Computed values

r2SCAN+U run on manganese iron cyclotetraphosphate (MnFeP₄O₁₂) [C2/c], 300 K finished: phonon frequency at which cumulative κ_lat reaches 50% of the total = 77 cm⁻¹, phonon frequency at which cumulative κ_lat reaches 90% of the total = 295 cm⁻¹
r2SCAN run on La₆MnGe₂S₁₄ [P3], 300 K finished: phonon frequency at which cumulative κ_lat reaches 50% of the total = 35 cm⁻¹, phonon frequency at which cumulative κ_lat reaches 90% of the total = 65 cm⁻¹
r2SCAN run on Co₂₁Ga₂B₆ [Fm3̄m], 300 K finished: phonon frequency at which cumulative κ_lat reaches 50% of the total = 71 cm⁻¹, phonon frequency at which cumulative κ_lat reaches 90% of the total = 198 cm⁻¹
r2SCAN run on FePS [P21/c], at 600 K finished: phonon frequency at which cumulative κ_lat reaches 50% of the total = 182 cm⁻¹, phonon frequency at which cumulative κ_lat reaches 90% of the total = 291 cm⁻¹
r2SCAN run on SrGaAsO [P6₃mc], 600 K finished: phonon frequency at which cumulative κ_lat reaches 50% of the total = 69 cm⁻¹, phonon frequency at which cumulative κ_lat reaches 90% of the total = 142 cm⁻¹
r2SCAN+rVV10 run on Sr2ZnBiAs [Cmc21], at 600 K finished: phonon frequency at which cumulative κ_lat reaches 50% of the total = 31 cm⁻¹, phonon frequency at which cumulative κ_lat reaches 90% of the total = 98 cm⁻¹
r2SCAN+rVV10 run on Rb₃Fe₂S₄ [Pnma], 300 K finished: phonon frequency at which cumulative κ_lat reaches 50% of the total = 29 cm⁻¹, phonon frequency at which cumulative κ_lat reaches 90% of the total = 96 cm⁻¹
r2SCAN run on La₂InSbO₇ [Imma], 300 K finished: phonon frequency at which cumulative κ_lat reaches 50% of the total = 56 cm⁻¹, phonon frequency at which cumulative κ_lat reaches 90% of the total = 179 cm⁻¹